1. zinc-blende indium phosphide, defect pair of a substitutional Be impurity at the In site and a substitutional Sn impurity at the In site, Cs geometry, charge q = 0: HSE06 at r²SCAN's lattice mean Be–P distance over 4 neighbors of the defect Be atom in a 64-site cell with one k-point 2.278 Å